## the reaction ScCp2Cl* → ScCpCl* + (Cp)* on Al/Sc-terminated Al3Sc(111) precovered with 3.4 CH3CH(CH2)CH3 per nm², 2.03 nm² cell
rev-vdW-DF2 results
remark: DFT didn't follow the whole path
TS Sc···C distance (bond cleavage): 3.31 Å
absolute value of the transition-state imaginary frequency, frozen slab: 51 cm^-1
total net Bader charge of the adsorbed species in the TS geometry: -0.49 e
ZPE correction to the forward barrier: -0.01 eV

## decomposition of adsorbed Zn(C2H5)2 to adsorbed Zn(C2H5) and adsorbed C2H5 on Ir(111) with 6.8 preadsorbed Cl atoms per nm², slab area 1.03 × 10⁻¹⁴ cm² per cell
harmonic transition-state theory on r2SCAN+rVV10//rev-vdW-DF2 results
remark: the same calculation in rev-vdW-DF2 missed its lab check on clean surfaces' barriers; an adsorbed state may be short-lived; it may split as it lands; the saddle is mainly another motion than the bond's breaking; may be too fast, as any rise to the separated fragments isn't counted
log10(kf/s⁻¹) at 200 °C: 12.5
log10(kf/s⁻¹) at 300 °C: 12.4
log10(kf/s⁻¹) at 400 °C: 12.4

## HF-covered fluorinated anatase TiO2(001) (4.7 terminal F and 4.7 adsorbed HF per nm²), periodic surface cell, 1.28 nm² in area
RPBE//r2SCAN+rVV10 results
remark: a rebuilt layer, which a real surface needn't reach
vacuum-level shift ΔE_vac from the unmodified surface, with the slab-interior potential as reference: -0.63 eV

## C3H4N2 binding to [Pb(C3H4N2)(H2O)3]²⁺ in water (giving [Pb(C3H4N2)2(H2O)2]²⁺ + H2O), ligand, in any protonation state: imidazole
ωB97M-V/C-PCM//B3LYP-D4 with no outer waters results
remark: the same calculation in ωB97M-V/SMD missed its lab check
log₁₀ K_bind (25 °C): 3.1

## an antiparallel bilayer of CdCl2 on ZrSe2 in AbC AcB stacking, sites lettered from the bottom, anions in capitals, strained to a common lattice
LDA results
remark: not checked against measurements
interlayer spacing d (between the facing atomic planes): 2.899 Å
electrostatic potential difference (vacuum above minus vacuum below): 100.4 mV
rigid-layer shear mode frequency: 16.9 cm^-1
interlayer breathing mode frequency in the rigid-layer approximation: 33.5 cm^-1

## monoclinic ZrO2 [No. 14], Al–Al defect pair (Al_{Zr}–Al_{Zr}), charge -1, spin 1/2, about C1 symmetry, nucleus: O with 1 Al at 1.92 Å and 1 Zr at 2.22 Å, with the most spin
HSE results
remark: this charge is never the stable one
atomic p spin population ρp (PAW sphere): 0.633 electrons

## hexagonal La2O3 [No. 164], F–Zr defect pair (F_{O}–Zr_{La}), lowest-energy configuration for each charge state
DD-r2SCAN results
remark: not checked against measurements
Ω_rel at q = 0: -1.2 Å³
slope of the defect formation energy versus biaxial strain in the (001) plane (tensile positive) for charge state 0: -24 meV/%
rate of change of the formation energy with uniaxial-stress tensile strain along [100], q = 0, lowest value over orientations: -54 meV/%
strain sensitivity of the defect formation energy under [100] uniaxial tensile stress, signed maximum over orientations (q = 0): 32 meV/%

## hydroxylated α-cristobalite SiO2(101) with 4.9 single silanols per nm², reaction O-Fe(iPr-amd)* + HCOOH → O-Fe(O2CH)* + HiPr-amd (co-reactant's ligand exchange; following O-H* + Fe(iPr-amd)2 → O-Fe(iPr-amd)* + HiPr-amd; the grafted Fe is bonded to one O and one OH of the surface; iPr-amd = N,N'-diisopropylacetamidinato), slab model with a 1.63 nm² lateral cell
rev-vdW-DF2//r2SCAN+rVV10 results
remark: not checked against measurements
reactant adsorption energy (negative if bound): -0.68 eV
reaction energy from separated reactants to separated products: 0.14 eV
energy of the separated products relative to the separated reactants, at the best site found: -0.06 eV
reaction energy from separated reactants to adsorbed products, before desorption: -1.06 eV
desorption energy of the gaseous product: 1.20 eV

## GaAs, Ga on the As site, total magnetic moment 1 μB for q = -1 and 0 μB for q = -2
r2SCAN + one-dimensional multiphonon theory with HSE06 coupling results
remark: such values missed their lab check badly, and real capture can be far faster
direct multiphonon electron capture cross-section at 300 K, charge state -1: 2.6e-18 cm²

## 4H-SiC (space group P6₃mc) with 1.56% of the C atoms replaced by Tl (7.6×10²⁰ cm⁻³), dopants: neutral and periodic, site: hexagonal, neighbors: 4 Si, lattice: undoped r2SCAN, site symmetry: 3m, SOC: off
LAK on r2SCAN geometries results
remark: not checked against measurements; another form is close in energy, and other methods may prefer it
computed ε̄_p(min) − EV of the in-gap Tl p level, minority spin: 1.80 eV
computed bottom of the minority-spin Tl p level in the gap above the valence band edge: 1.40 eV
computed maximum energy of the minority-spin Tl p-derived gap states above the VBM: 2.19 eV
filling of the minority-spin Tl p level in the gap: 67 %
Tl-projected weight of the minority-spin Tl p level within the bandgap: 31 %

## o-HfO2 [No. 29], Sc–H defect pair (Sc_{Hf}–H_{i}), charge -1, spin 1/2, about C1 symmetry, nucleus: Hf with 7 O at 2.05 to 2.30 Å and 1 H at 2.32 Å, 2.32 Å from the atom with the most spin
r2SCAN on HSE06 geometries results
remark: hardly checked against measurements for such a metal; this charge is never the stable one; the electron may be partly the host's own; the orbital term is left out, and may be large; the isotropic part lacks core polarization
¹⁷⁷Hf isotropic hyperfine parameter a_iso: -16.8 MHz
dipolar ¹⁷⁷Hf hyperfine coupling constant T (A∥ = a_iso + 2T): 2.46 MHz

## Ru [Fm-3m], under a constant hydrostatic pressure of 8 GPa, in shear on (111) along [11-2], other stresses relaxed, stress and strain counted from the hydrostatic state
r²SCAN results
remark: past the first instability in r2SCAN
ΔH_strain at 10.5% shear strain: 72.7 meV/atom
ΔH_strain at 14% shear strain: 128.1 meV/atom
ΔH_strain at 17.5% shear strain: 194.6 meV/atom
ΔH_strain at 21% shear strain: 267.8 meV/atom
ΔH_strain at 24.5% shear strain: 341.6 meV/atom

## exchange reaction NbHF4(g) + SiH4(g) → NbH2F3(g) + SiH3F(g)
ωB97X-D3(BJ) results
change in entropy from reactants to products at 298 K and 1 bar: 13.9 J/(mol K)
zero-point energy correction to the reaction enthalpy: 3.0 kJ mol⁻¹

## β-SiC, Na at the C position, +2 charge state, spin 1/2, Na relaxed off-center
HSE results
remark: its small supercell probably lowers the symmetry; from a small supercell, whose images affect the defect strongly
length of each of the 2 shortest Na–Si contacts, counting neighbors of Na and of its unrelaxed position: 2.28 Å
Na···Si contact distance for the 3rd to 4th closest of the Si atoms adjacent to Na or to its site before relaxation: 2.63 Å

## amorphous In-Ga-O with In:Ga = 1:2, O atom (bonded to 1 In and 2 Ga; 3.88 Å from the defect) at interstitial H (charge -1; as a hydroxyl; nearest metals In at 2.5 Å, In at 2.5 Å, In at 2.5 Å, Ga at 2.9 Å and Ga at 3.1 Å)
LAK on r2SCAN geometries results
remark: such values missed their lab check; a learned potential made the glass; metals trap two of the electrons, and in HSE06 such forms are almost never as stable as charge +1; includes a lasting rearrangement of the glass
¹⁷O quadrupole coupling C_Q (eQV_zz/h): 3.46 MHz

## bare W(110), B atom (bonded to 3 F, and to 3 W of the surface) of intact adsorbed BF3, coverage 0.88 per nm²
RPBE ΔSCF on r2SCAN+rVV10 geometries results
remark: not checked against measurements
XPS chemical shift of B 1s vs. B bonded to 3 F in BF3(g) (adsorbate-free surface work function added): -5.08 eV